Calculated properties

Calculations on 2H-MoTe₂ (space group P63/mmc) with W replacing 4.17% of the Mo atoms (5.4×10²⁰ cm⁻³) (non-SOC calculation, bulk layered phase, ordered array of charge-neutral dopants, undoped lattice constants from r2SCAN+rVV10) with LAK on r2SCAN+rVV10 geometries (remark: not checked against measurements) yield a K conduction valley energy referenced to the CBM in the undoped host of 0.172 eV, a change in the K-point conduction valley energy measured from the band edge due to doping of 0.000 eV, an undoped-host depth of the valence-band extremum at K below the valence-band edge of 0.025 eV and a doping-induced change in the energy separation between the valence band maximum and the valence valley at K of -0.006 eV.